A (001) slab of Ta4WC5 (I4/mmm) (11.0 Å thick layer) was studied in GGA-PBEsol (remark: doubtful), where its work function equals 3.61 eV.
Mg7Zn (P-6m2) was studied in GGA-PBEsol (remark: doubtful), where its density of states within about 0.4 eV of the Fermi level equals 0.336 states/eV per atom.
Neutral antisite titanium on the silicon sublattice (next to 2 Ir and 7 Ti) in Ti3Ir2Si3 (Cmcm) (supercell of 48 atoms) was studied in HSE06 hybrid DFT, where its density of states within about 0.4 eV of the Fermi level equals 0.442 states/eV per atom.
A (101) slab of VCr4Al (ca. 8 Å thick, outermost chromium exchanged for tungsten) was studied in GGA-PBEsol, where its mean distance to the nearest neighbour equals 2.425 Å, its height between the outermost atoms equals 7.327 Å and its distance from a replaced site to the nearest atom of the rest of the film equals 2.318 Å.
BaGa2O4 (Fd-3m) was studied in r2SCAN meta-GGA, where its Poisson's ratio (Hill average) equals 0.434.
Within r2SCAN+SOC, a neutral carbon interstitial defect in NbW3Al2N6 (P1) (supercell of 36 atoms) is found to have a density of states within about 0.4 eV of the Fermi level of 0.260 states/eV per atom.
Within optB88-vdW, a neutral silicon monovacancy in LiTiIrSi (F-43m) (supercell size: 64 atoms, reference: pure elements) (remark: doubtful: it includes the strain energy of another functional's geometry) is found to have a formation energy of 4.27 eV.
Within GGA-PBEsol, Nb2Ni3Si (P6_3/mmc) is found to have a formation energy of -0.52 eV per atom.